DFT results

r²SCAN+rVV10 gives a Cl atom (in Cl5Si2; bonded to Si, and to Hf of the surface; accepting an H bond from O) of the adsorbed product of the step O-H* + Si2Cl6 → O-Si(SiCl3)Cl2* + HCl (SiCl3 = trichlorosilyl) on hydroxyl-covered monoclinic HfO2(001) with a bridging OH density of 7.6 × 10¹⁴ cm⁻² (θ = 0.95 nm⁻²) (remark: the product may have lower forms) a Cl-Si bond distance of 2.27 Å, a r(Cl_ads–Hf_surf) of 2.68 Å, a hydrogen-bond distance to the H of the donor O–H group of 2.50 Å and a height h above the top non-H atom of the adsorbate-free slab of 1.2 Å.
r²SCAN+rVV10 predicts that a Cl atom (bonded to Si, and to Zr of the surface; accepting an H bond from O) of intact adsorbed Si2Cl6 on hydroxyl-covered monoclinic ZrO2(-111) with a bridging OH density of 4.5 × 10¹⁴ cm⁻² (θ = 0.75 nm⁻²) (remark: partly dissociated, with a bond stretched by over 18%; a bond of the surface opens) has a Cl-Si bond distance of 2.21 Å, a r(Cl_ads–Zr_surf) of 3.15 Å, a hydrogen-bond distance to the H of the donor O–H group of 2.42 Å and a height h above the top non-H atom of the adsorbate-free slab of 1.3 Å.
r²SCAN+rVV10 gives a Cl atom (bonded to Si; one of 3 alike) of intact adsorbed SiCl4 on adsorbate-free β-Si3N4(10-10) (θ = 0.76 nm⁻²) (remark: at best metastable, as a reacted form is lower) a Cl-Si bond distance of 2.00 Å and a height h above the top non-H atom of the adsorbate-free slab of 3.0 Å.
r²SCAN+rVV10 gives a surface Cl atom (bonded to Si of the adsorbate; 1.7 Å above the adsorbate-free surface's top heavy atom) beside reacted SiF2 (turned into ClF2Si (with Cl from the slab, on Si)) on Si(100)-(2×1):Cl with Cl–Si–Si–Cl dimers (θ = 0.85 nm⁻²) (remark: other products may be lower) a r(Cl_surf–Si_ads) of 2.02 Å.